First-principles data

Q: What does HSE06+D3(BJ) give for SbSeBr [R3m]?
A: The ΔE_f is -0.5 eV atom⁻¹.

Q: What does GAM give for Sr3PbTe4 [Pmmm] (remark: doubtful: it includes the strain energy of another functional's geometry)?
A: The ΔE_f is -1.1 eV atom⁻¹.

Q: What does DFT-LDA give for Ge3 Si3 Sn2 [Pm, monoclinic] (remark: doubtful: it includes the strain energy of another functional's geometry)?
A: The ΔE_f is 0.1 eV atom⁻¹.

Task: estimate the r2SCAN meta-GGA result for MoNi3 [P63/mmc].
Answer: ΔE_f 0.0 eV atom⁻¹

Q: What does DFT (PBEsol) give for Ag1 Br6 Cu1 [P312, trigonal]?
A: The ΔE_f is -0.2 eV atom⁻¹.

Task: estimate the r2SCAN meta-GGA result for Sb1 Se1 Y1 [I4/mmm, tetragonal].
Answer: ΔE_f -1.5 eV atom⁻¹

Q: What does OFR2 give for BaMgGa3 [I-4m2]?
A: The ΔE_f is -0.4 eV atom⁻¹.

Task: estimate the HSE06 hybrid DFT result for Se2 Zr3 [I4/mmm, tetragonal] (remark: doubtful: it includes the strain energy of another functional's geometry).
Answer: ΔE_f -1.2 eV atom⁻¹

As measured, CdSiP2 (I-42d) has a formation enthalpy of -108.8 kJ/mol.
Q: What does WC give for chalcopyrite CdSiP₂?
A: The ΔE_f is -0.2 eV atom⁻¹.

Q: What does DFT-LDA give for Al1 Sn1 Y6 [P4/mmm, tetragonal] (remark: doubtful: it includes the strain energy of another functional's geometry)?
A: The ΔE_f is -0.3 eV atom⁻¹.

Task: estimate the MACE-MPA-0 (machine-learned potential) result for As2 Ba2 Ca2 O1 [I4/mmm, tetragonal].
Answer: ΔE_f -1.8 eV atom⁻¹

Q: What does PET-OMAD-S (machine-learned potential) give for Ag1 Al1 Zr1 [P6̄m2, hexagonal]?
A: The ΔE_f is -0.3 eV atom⁻¹.

Task: estimate the DFT-LDA result for Ba3 Ca1 Te4 [P4/mmm, tetragonal].
Answer: ΔE_f -1.7 eV atom⁻¹

Q: What does HSE06 hybrid DFT give for Al1 Ru3 Ta1 [Cmcm, orthorhombic]?
A: The ΔE_f is -0.6 eV atom⁻¹.

Q: What does r²SCAN+rVV10 give for Cd1 Pd1 Rh1 Zn1 [F4̄3m, cubic]?
A: The ΔE_f is -0.4 eV atom⁻¹.

Q: What does DFT (PBEsol) give for K2 P1 Rb1 S4 [I4̄2m, tetragonal]?
A: The ΔE_f is -1.0 eV atom⁻¹.

Task: estimate the r2SCAN meta-GGA result for Cu2 Ga2 Se1 Te3 [C2, monoclinic].
Answer: ΔE_f -0.4 eV atom⁻¹

Q: What does OFR2 give for ZrCu2Sn2 [I4/mmm]?
A: The ΔE_f is 0.0 eV atom⁻¹.

Task: estimate the HSE06 hybrid DFT result for ThOsH6 [R-3m] (remark: doubtful: it includes the strain energy of another functional's geometry).
Answer: ΔE_f -0.5 eV atom⁻¹

Task: estimate the r2SCAN meta-GGA result for HfPt2Ga [P63/mmc].
Answer: ΔE_f -1.1 eV atom⁻¹

Q: What does r²SCAN+rVV10 give for Ag2 Al2 Cu2 Ir1 Ni1 [P4̄m2, tetragonal] (remark: doubtful: it includes the strain energy of another functional's geometry)?
A: The ΔE_f is -0.1 eV atom⁻¹.

Task: estimate the DFT-LDA result for antiperovskite Co3MgC [Pm-3m].
Answer: ΔE_f -0.1 eV atom⁻¹

Task: estimate the PET-MAD-S 1.6 (machine-learned potential) result for F4 In1 K1 Rb2 [Pm, monoclinic].
Answer: ΔE_f -2.7 eV atom⁻¹

Task: estimate the DFT (PBEsol) result for Ag1 Cs2 O2 Rb3 Te1 [Pmm2, orthorhombic].
Answer: ΔE_f -1.0 eV atom⁻¹